Crystal & Space group & Case & Theory & Remark & Phonon mean free path ℓ at which the normalised accumulated κ is 50% [nm] \\
\hline
ZnInGaO₄ & R3m & lithium on the zinc site, ordered model, charge -1, no free-carrier scattering, 1e20 defects/cm³, 300 K, relaxation-time approximation & r2SCAN + T-matrix and Boltzmann transport & this method missed its lab check on dopants that give free carriers; the defect's scattering is probably a little low; the real, disordered material conducts heat much less well & 200 \\
monoclinic ZrO₂ & P2₁/c & arsenic on the zirconium site, charge -1, no free-carrier scattering, 1e20 defects/cm³, 300 K, relaxation-time approximation & HSE06 (partly with r2SCAN force constants) + T-matrix and Boltzmann transport & the same calculation in r2SCAN missed its lab check on dopants that give free carriers; the defect's scattering is probably a little low; the host's anharmonic force constants fit less well than usual & 27 \\